First-principles data

r²SCAN run on InIr3S6 in Pc finished: total magnetic moment per atom = 0.00 μ_B/atom
PBE run on LuSbO2S in P2/c finished: total magnetic moment per atom = 0.00 μ_B/atom